First-principles data

SnCdSbAs [Cc], (001) face, top layer SbAs, then CdSn | r2SCAN+rVV10 | work function: 5.03 eV